DFT results

amorphous InGaZnO_x (In/Ga/Zn molar ratio 1/1/4), Zn atom (bonded to 4 O; 3.81 Å from the defect) at an O vacancy (charge +2; the missing O was bonded to 2 Ga and 1 Zn; nearest metals Zn at 2.6 Å, Ga at 3.0 Å, Zn at 3.1 Å, Ga at 3.1 Å and In at 3.1 Å) by HSE06 on r2SCAN geometries (remark: such values missed their lab check; a learned potential made the glass; includes a lasting rearrangement of the glass) => ⁶⁷Zn quadrupolar coupling constant C_Q 18.8 MHz
amorphous InGaZnO_x (In/Ga/Zn molar ratio 1/3/6), Zn atom (bonded to 5 O at 1.91 to 2.34 Å), defect-free quenched configuration #4 by HSE06 on r2SCAN geometries (remark: such values missed their lab check; a learned potential made the glass) => ⁶⁷Zn quadrupolar coupling constant C_Q -28.9 MHz
melt-quenched amorphous InGaZnO₄ (quench rate 270 K/ps), Zn atom (bonded to 5 O; 3.55 Å from the defect) at interstitial H (charge +1; as a hydroxyl; nearest metals Ga at 2.3 Å, In at 2.5 Å, Ga at 2.5 Å, Zn at 2.6 Å and Ga at 2.7 Å) by LAK on r2SCAN geometries (remark: such values missed their lab check; a learned potential made the glass; the sign means little, as η is near 1) => ⁶⁷Zn quadrupolar coupling constant C_Q -19.2 MHz
amorphous Ga-Zn-O with Ga:Zn = 1:1, Zn atom (bonded to 4 O; 3.76 Å from the defect) at an O vacancy (charge 0; the missing O was bonded to 1 Ga and 2 Zn; nearest metals Ga at 1.4 Å, Zn at 1.6 Å, Zn at 2.2 Å, Ga at 3.1 Å and Ga at 3.5 Å) by HSE06 on r2SCAN geometries (remark: such values missed their lab check; a learned potential made the glass) => ⁶⁷Zn quadrupolar coupling constant C_Q 24.1 MHz